## Mg5Hg3S4Se4 (R3m), +3% biaxial strain in the (0001) plane
PBE results
E_strain: 12.17 meV atom⁻¹
average in-plane stress (tensile positive): 2.433 GPa

## TiSi (Cmmm, No. 65), -3.6% [001] uniaxial strain, lateral dimensions fixed
MACE-MPA-0 (machine-learned potential) results
E_strain: 16.75 meV atom⁻¹
tension-positive uniaxial stress: -10.91 GPa

## Sn₂SSe₃ (P3m1, No. 156), -2.25% equibiaxial strain in (0001)
PBE+D3(BJ) results
E_strain: 10.35 meV atom⁻¹
average in-plane stress (tensile positive): -3.047 GPa

## Li₂CaGeO₄ (I-42m, No. 121), biaxially strained by -1.5% in the (001) plane, cell otherwise fixed
PBE results
E_strain: 4.054 meV atom⁻¹
average in-plane stress (tensile positive): -3.980 GPa

## Mg3ZnO4 (P4/mmm), -1.2% uniaxial strain along [001]
rigid-ion Morse (force field) results
E_strain: 1.108 meV atom⁻¹
tension-positive uniaxial stress: -3.189 GPa

## 14H-SiC (P3m1), +0.5% biaxial strain in the (10-10) plane
r2SCAN results
E_strain: 0.893 meV atom⁻¹
average in-plane stress (tensile positive): 2.840 GPa

## GaAl₄P₅ (Cm, No. 8), -1% equibiaxial strain in (001)
PET-OMAD-S+D3(BJ) (machine-learned potential) results
E_strain: 1.785 meV atom⁻¹
average in-plane stress (tensile positive): -1.451 GPa

## Cs₂YAgF₆ (Fm-3m, No. 225), +4.5% equibiaxial strain in (110)
WC results
E_strain: 12.25 meV atom⁻¹
average in-plane stress (tensile positive): 2.138 GPa

## Ge₃Si₂ (R-3m, No. 166), -2.4% equibiaxial strain in (0001)
GFN1-xTB (tight binding) results
E_strain: 14.00 meV atom⁻¹
average in-plane stress (tensile positive): -4.114 GPa

## Sr2HfTiO6 (Amm2), -1.5% biaxial strain in the (001) plane
PET-OMat-S+D3(BJ) (machine-learned potential) results
E_strain: 5.975 meV atom⁻¹
average in-plane stress (tensile positive): -4.949 GPa

## Pt4S3Se5 (P3m1), -1.2% biaxial strain in the (0001) plane
r²SCAN+D3(BJ) results
E_strain: 3.344 meV atom⁻¹
average in-plane stress (tensile positive): -2.237 GPa

## MoTe₂, freestanding sheet, -2.4% equibiaxial in-plane strain
LDA results
E_strain: 15.67 meV atom⁻¹
mean normal membrane stress (tension positive): -3.095 N/m

## AgIn (P-6m2, No. 187), +1.5% equibiaxial strain in (0001)
PBE results
remark: doubtful
E_strain: 2.180 meV atom⁻¹

## W₂MoO₉ (P-3m1, No. 164), +1.6% uniaxial deformation along [0001]
CHGNet 0.3.0 (machine-learned potential) results
E_strain: 1.537 meV atom⁻¹
tension-positive uniaxial stress: 2.124 GPa

## Ni₄GeSi₃ (Pm, No. 6), +3% equibiaxial strain in (001)
PET-OMat-S (machine-learned potential) results
E_strain: 14.49 meV atom⁻¹
average in-plane stress (tensile positive): 5.889 GPa

## Sc₃TiN₄ (Pm-3m, No. 221), biaxially strained by +1.5% in the (110) plane, cell otherwise fixed
PET-OMAD-S (machine-learned potential) results
E_strain: 8.412 meV atom⁻¹
average in-plane stress (tensile positive): 7.920 GPa

## SnSi₃C₄ (P3m1, No. 156), +1.5% equibiaxial strain in (0001)
PET-MAD-S 1.6 (machine-learned potential) results
E_strain: 7.821 meV atom⁻¹
average in-plane stress (tensile positive): 6.971 GPa

## SiSn (Cm, No. 8), -2% uniaxial deformation along [010]
SevenNet-l3i5 (machine-learned potential) results
E_strain: 2.393 meV atom⁻¹
tension-positive uniaxial stress: -1.406 GPa

## IrCo5 (C2/m), +1.5% uniaxial strain along [100]
SevenNet-0 (machine-learned potential) results
E_strain: 1.770 meV atom⁻¹
tension-positive uniaxial stress: 3.262 GPa

## Mo₅Ag₂ (Fmmm, No. 69), -1.5% equibiaxial strain in (001)
EAM (force field) results
E_strain: 8.600 meV atom⁻¹
average in-plane stress (tensile positive): -5.768 GPa

## α-GaPO₄, +4.5% [1-100]/[0001] shear strain
r²SCAN+D3(BJ)-ATM results
E_strain: 3.041 meV atom⁻¹
shear stress τ: 1.732 GPa

## AlAsO4 (P3121), +3% biaxial strain in the (0001) plane
PET-OMat-S (machine-learned potential) results
E_strain: 4.743 meV atom⁻¹
average in-plane stress (tensile positive): 1.683 GPa

## SnGeC2 (Cm), -0.5% biaxial strain in the (001) plane
PET-MAD-S 1.6 (machine-learned potential) results
E_strain: 0.865 meV atom⁻¹
average in-plane stress (tensile positive): -2.035 GPa

## Al2InGaO6 (R3), -0.8% uniaxial strain along [11-20]
PET-OMAD-S+D3(BJ) (machine-learned potential) results
E_strain: 0.604 meV atom⁻¹
tension-positive uniaxial stress: -2.518 GPa